Calculated properties

Si(100)-(2×1) slab with one OH at the same end of every dimer in a row and one H at the opposite end, C atom (in a molecule with no bond to the surface; bonded to 2 H and 2 C; one of 2 alike) of intact adsorbed BuNH2, coverage 0.85 per nm² | PBEsol ΔSCF on r2SCAN+rVV10 geometries (remark: the surface is metastable, as it has a lower form) | C 1s binding energy (referenced to the vacuum level of the adsorbate-free surface, calibrated to one measured line): 289.53 eV
Be-Hf co-doped h-BN-like GaN (12.5% Be, 12.5% Hf of cation sites), constrained to be planar, stress-free, one quasi-random Ga36Be6Hf6N48 cell | LDA (remark: not checked against measurements) | cell parameter a: 3.284 Å | lattice parameter c: 4.671 Å
hydroxylated α-Al$_2$O$_3$(0001) (5.1 terminal OH nm⁻², 5.1 bridging OH nm⁻²), reaction O-H* + Si2Cl6 → O-Si(SiCl3)Cl2* + HCl (first ligand exchange; SiCl3 = trichlorosilyl), 1.37 nm² cell | rev-vdW-DF2//r2SCAN+rVV10 (remark: r2SCAN+rVV10 missed its lab check on barriers; a higher saddle may lie on the way) | activation energy E$_a$ measured from the adsorbed state: 0.15 eV | saddle-point energy relative to the reactant asymptote: -0.31 eV | reverse activation energy relative to the adsorbed products: 0.63 eV | overall E$_a$ (max. rise from any state to a later state, incl. desorption): 0.23 eV
reaction Rh(C2H4)2(acac)* → Rh(CH3C(O)CHC(CH2)O)(C2H4)2* + H* on Rh(111) precovered with 1.3 acac per nm², 1.57 nm² cell, acac: acetylacetonate | optB88-vdW//rev-vdW-DF2 (remark: the same calculation in rev-vdW-DF2 missed its lab check on clean surfaces' barriers; any barrier to entering the layer is left out) | transition-state level on the energy profile, with the gas-phase reactant as zero: -1.79 eV